Calculated properties

LDA gives Ga2CuTe4 (I-42m, No. 121) (starting from the I-42m structure) a calculated band gap of 0.00 eV.